Calculated properties

WS3 in P4/nmm, at 6 GPa by PBE+D3(BJ) -> change in volume -16.38 %
LiNaAs2F12 in R-3m, rhombohedral, at 4.5 GPa by PBE -> change in volume -10.95 %
shandite-type Sn2Ni3S2, at 20 GPa by PBEsol -> change in volume -13.90 %
HfWS3Te in P3m1, trigonal, at 2 GPa by r²SCAN+D3(BJ) -> change in volume -4.435 %
BiSb3Se3Te3 in R3m, at 4.5 GPa by r²SCAN+D3(BJ) -> change in volume -9.186 %
AlScLa2O6 in P4/mmm, tetragonal, at 5 GPa by PBE -> change in volume -2.724 %
SnReS3Se in P3m1, at 1.5 GPa by rVV10 -> change in volume -3.594 %
CoSe in P63/mmc, hexagonal, at 8 GPa by PBEsol -> change in volume -4.474 %
ordered Ge0.25Si0.75 in R3m, rhombohedral, at 1 GPa by PBEsol -> change in volume -1.103 %
InCuAg2 in P3m1, trigonal, at 4 GPa by r2SCAN -> change in volume -4.295 %
Ru5Nb2Ta2Ti in P4/mmm, tetragonal, at 5 GPa by r2SCAN -> change in volume -1.968 %
Rh3Mo2 in P-3m1, trigonal, at 20 GPa by PBEsol -> change in volume -6.077 %
W3Mo5N8 in P-6m2, at 10 GPa by r2SCAN -> change in volume -2.470 %
Ge2Si5C5 in Cm, monoclinic, at 4 GPa by r2SCAN (remark: doubtful: the cells may differ in a second way, such as a distortion that only some of them made, so their differences needn't come from the stated change) -> change in volume -8.327 %
chalcopyrite CuInSe2 in I-42d, at 4 GPa by PBEsol -> change in volume -5.399 %
FeCu3Si4 in R3, rhombohedral, at 7.5 GPa by PBE -> change in volume -4.637 %
Zn2SrSb2 in P-3m1, trigonal, at 6 GPa by PBEsol -> change in volume -9.509 %
Ga2SbCl in P-6m2, at 1 GPa by rev-vdW-DF2 -> change in volume -6.250 %
RuNiSi4 in R-3m, at 4 GPa by PBEsol -> change in volume -2.276 %
CuAgCl2 in R3m, rhombohedral, at 3 GPa by PBE -> change in volume -7.417 %
AlBNAs in P-6m2, at 1.5 GPa by PBE+D3(BJ) -> change in volume -4.176 %
Sn2Cu3Ni3 in R-3m, rhombohedral, at 15 GPa by PBE -> change in volume -8.543 %
GaIn2Se2S2 in P3m1, trigonal, at 8 GPa by r²SCAN+D3(BJ) -> change in volume -13.16 %
HfBaO2F2 in R3m, rhombohedral, at 1.5 GPa by PBE -> change in volume -1.293 %
ordered Hf0.5Zr0.5O2 in R-3m, rhombohedral, at 1.5 GPa by r2SCAN -> change in volume -0.552 %
PdCoRu2Si8 in R3m, rhombohedral, at 3 GPa by PBEsol -> change in volume -1.672 %
AlB2N3 in P63/mmc, hexagonal, at 6 GPa by PBE+D3(BJ) -> change in volume -12.76 %
V2O2Se in I41md, tetragonal, at 3 GPa by PBEsol -> change in volume -7.190 %
IrRu2NbO8 in Imm2, orthorhombic, at 10 GPa by r2SCAN -> change in volume -3.366 %
Janus SnSSe, at 3 GPa by PBE+D3(BJ) -> change in volume -7.250 %
ZrSi3C2Ge2 in R3m, rhombohedral, at 16 GPa by PBEsol -> change in volume -10.11 %
calcite-type ScBO3 in R-3c, rhombohedral, at 3 GPa by PBE -> change in volume -1.833 %